First-principles data

r2SCAN+D4 gives CuGeSe$_2$Br in P2$_1$/m a ΔH$_f$ of -0.33 eV/atom.